Calculated properties

According to r²SCAN, a (100) slab of Gd7TiV7SiO32 (space group Fmm2, #42) has a surface energy of 0.58 J/m^2.